Formula & System & Theory & Remark & Aluminum 2p3/2 core-electron binding energy shift (ΔCEBE) from the same level in the substrate [eV] \\
\hline
bare, unpassivated (0001) surface of the α polymorph of Al2O3 & surface Al atom (bonded to 3 O, and to C and Al of the adsorbate; 0.4 Å above the adsorbate-free surface's top heavy atom) beside intact adsorbed AlEt3, coverage 0.73 × 10¹⁴ cm⁻² & PBEsol ΔSCF on r²SCAN+rVV10 geometries & its lab check passed, but had no case like this; at best metastable, as a reacted form is lower & -0.49 \\